Task: estimate the r²SCAN result for Ba2HfPbO6 (space group P4/mmm) (+2.4% uniaxial strain along [001]) (remark: doubtful).
Answer: mh* (harmonic average over directions) 0.848 mₑ

Q: What does LDA+U give for ordered Ba0.5Ca0.5TiO3 (space group No. 123) (uniaxial [110] strain of +1.6%)?
A: The computed Eg is 2.0 eV.